{"compound": "PbSnO2", "system": "sheet, +1% uniaxial strain in its plane, at right angles to a shortest lattice vector", "method": "DFT (LDA)", "CBM depth below vacuum [eV]": 2.48}
{"compound": "GeS", "system": "two-dimensional (2D) nanosheet", "method": "LAK", "remark": "doubtful: it relaxed to a cell whose proportions differ from the given one's by over 8%", "CBM depth below vacuum [eV]": 3.20}
{"compound": "GaSbSeTe2", "system": "two-dimensional (2D) nanosheet", "method": "DFT-PBE", "remark": "doubtful", "CBM depth below vacuum [eV]": 5.15}
{"compound": "ordered In0.5Ga0.5Te", "system": "two-dimensional (2D) nanosheet", "method": "HSE06@PBE", "CBM depth below vacuum [eV]": 3.91}
{"compound": "S2Sn", "system": "two-dimensional (2D) nanosheet", "method": "HSEsol", "CBM depth below vacuum [eV]": 4.98}
{"compound": "SSeZr", "system": "two-dimensional (2D) nanosheet", "method": "DFT-PBEsol", "remark": "doubtful", "CBM depth below vacuum [eV]": 5.25}
{"compound": "AlSbSe2Te", "system": "two-dimensional (2D) nanosheet, same cell size and shape as SbScSe2Te", "method": "DFT-PBEsol", "remark": "doubtful", "CBM depth below vacuum [eV]": 4.44}
{"compound": "MoSSe", "system": "two-dimensional (2D) nanosheet", "method": "SCAN", "remark": "doubtful", "CBM depth below vacuum [eV]": 4.59}
{"compound": "GaTe", "system": "sheet, +3% biaxial strain in its plane", "method": "DFT (r2SCAN)", "CBM depth below vacuum [eV]": 3.93}
{"compound": "PtS4Sn", "system": "two-dimensional (2D) nanosheet, isotropic in-plane strain of +2%", "method": "rSCAN", "CBM depth below vacuum [eV]": 5.10}
{"compound": "WMoTe4", "system": "sheet", "method": "BLYP", "CBM depth below vacuum [eV]": 3.26}
{"compound": "Te2W", "system": "two-dimensional (2D) nanosheet, uniaxial strain of +1.6% in the sheet plane, transverse to the shortest primitive vector, no Poisson relaxation", "method": "DFT-PBEsol", "CBM depth below vacuum [eV]": 3.66}